According to DFT (r2SCAN), Er on Si's site in HfSiO4 [I41/amd] (remark: this charge state isn't settled) has a shortest Er–O bond length, q = -1 of 1.99 Å and a magnitude of the Er displacement from its lattice site for defect charge -1 of 0.01 Å.
According to RPBE//rev-vdW-DF2, the reaction SiH2I2* → SiHI2* + H* on Si-terminated Mo3Si(110) precovered with 5.9 I per nm² (1.35 nm² cell) (remark: the layer rearranges into a higher form than its reference, and a lower one may exist; it binds differently on the clean surface) has a transition-state destabilisation relative to the clean surface, both energies referenced to the gas (positive = less stable) of 3.10 eV.
At the rev-vdW-DF2 level, an adsorbed tungsten cluster of 4 atoms on clean α-MoO$_{3}$(010) (lowest-energy structure found, unreacted with the surface) (remark: the same calculation in r2SCAN+rVV10 missed its lab check; an atom lies within the surface; includes a change of depth between the clusters; a larger cell may hold a lower, longer shape; rests on an intact structure that is metastable against reacting with the surface) shows a splitting energy into 2-atom + 2-atom adsorbed clusters of -0.27 eV.
At the RPBE at r²SCAN's lattice level, the Si$_\text{Hf}$–V$_\text{O}$ pair in ferroelectric orthorhombic hafnium(IV) oxide (charge +1, at a 4-fold site of O, C1 symmetry, atom: the defect's Si, with 6 O as neighbours) shows a highest single-atom vibrational wavenumber with all other atoms frozen of 498 cm-1.
According to hybrid DFT (HSE06), a Mn$_\text{i}$ center in zinc-blende SiGe (an ordered alloy, charge +2, spin 5/2, about Td symmetry, nucleus: Mn with 4 Si at 2.51 to 2.52 Å and 6 Ge at 2.83 Å, part of the defect and with the most spin) (remark: transition-metal guests' couplings missed their lab check; the orbital term is left out, and may be large) has an isotropic hyperfine constant a of ⁵⁵Mn of -92.3 MHz and a ⁵⁵Mn anisotropic hyperfine coupling b (A∥ = a + 2b) of 0.00 MHz.
At the PBEsol ΔSCF on r²SCAN+rVV10 geometries level, a surface Zn atom (bonded to 3 O, and to O of the adsorbate; 1.3 Å below the adsorbate-free surface's top heavy atom) beside intact adsorbed H2O on hydroxyl-covered wurtzite-type ZnO(0001) bearing 5.6 bridge-bonded OH groups per square nanometer (coverage 0.92 × 10¹⁴ cm⁻²) (remark: the slab has an unscreened polarization field; the slab's own field lowers the top's lines by roughly 0.2 eV against the substrate's; its calibration, in a metal, may not carry over; a bond of the surface opens) shows an E$_{B}$(Zn 2p3/2) (adsorbate-free surface E$_{vac}$ = 0, calibrated to one experimental line) of 1024.40 eV.
According to DFT (r2SCAN), migration of the Br interstitial in tungsten monocarbide (WC) [P$\bar{6}$m2, no. 187] (ground state Br on an C site with that C atom ejected, highest saddle for diffusion in the (001) plane, Br coordinated by 3 C and 6 W, host C relaxed off lattice sites) has a closest Br-C contact of 2.17 Å, a closest Br-W contact of 2.35 Å, an off-center displacement of Br from the vacancy at the nearest ideal C site of 1.56 Å and a jump length λ of the bromine atom of 2.91 Å.
At the G0W0@r²SCAN + r²SCAN relaxation energies level, a Ni$_\text{i}$ center in MgZnO$_{2}$ [Pmc2$_{1}$, no. 26] (ordered alloy) (remark: a lower state may be missing; less sure for a partly filled d or f shell; the host's gap may be too narrow; not converged with the cell's size; not checked against measurements) shows a transition level ε(+/0) measured from the VBM of 3.82 eV.
According to HSE06 ΔSCF on r²SCAN geometries, the Mg$_\text{B}$–V$_\text{N}$ pair in c-boron nitride (charge +2, atom: N with 3 B at 1.50 to 1.52 Å and 1 Mg at 1.90 Å, 1.9 Å from the defect) (remark: such values missed their lab check) has a N 1s XPS chemical shift relative to the defect-free host of -0.49 eV.
According to rev-vdW-DF2, the surface step Si$_{3}$H$_{8}$* + I* → SiH$_{3}$SiH$_{2}$SiH$_{2}$* + HI* on the Si-terminated NbSi$_{2}$(10$\bar{1}$2) surface carrying 5.2 preadsorbed I per nm² (surface cell area 1.53 nm²) (remark: the barrier may be too high, as the path starts above the reactants' lowest state; the surface itself rearranges) has a length of the breaking Si-H bond in the transition state of 1.75 Å, a length of the forming H-I bond in the transition state of 2.01 Å, a ν$_{imag}$ of the transition state (magnitude, slab frozen) of 576 cm-1, a q$_{Bader}$(ads) at the TS of -0.30 e and a ZPE correction to E$_{a}$,fwd of -0.08 eV.
At the ωB97M-V//ωB97X-D3(BJ) level, the gas-phase dissociation W(O)Et4 → WEt4 + O (remark: not checked against measurements) shows a D_0 of 6.33 eV.
At the DFT (r2SCAN) level, F at a vacancy of Ru near Ru on Al's site in Ru$_{2}$Al$_{3}$ [I4/mmm, no. 139] (replacing one 2a Al atom) shows an off-site displacement of F relative to the nearest Ru site of the defect-free lattice of 1.31 Å.